Computed values

Compound	Space group	System	Method	Result
MgAgAs-type TiPtGe	-	biaxially strained by +2.4% in the (110) plane	TASK	hole effective mass (harmonic mean over directions) 0.548 mₑ
W₂MoS₂Se₂Te₂	P3m1	biaxially strained by +3% in the (0001) plane	LDA	volume 21.7 A^3/atom